{"formula": "strontium gold germanide Sr2Au3Ge", "sg": "Pmm2", "xc": "DFT-r2SCAN", "bulk modulus B [GPa]": 59}
{"formula": "C10H7NS", "sg": "P-1", "xc": "r²SCAN+rVV10", "bulk modulus B [GPa]": 11}
{"formula": "palladium platinum boride PdPt2B2", "sg": "Cc", "xc": "DFT-r2SCAN", "bulk modulus B [GPa]": 231}
{"formula": "calcium manganese nitride Ca4MnN4", "sg": "Pnma", "xc": "DFT-r2SCAN", "bulk modulus B [GPa]": 71}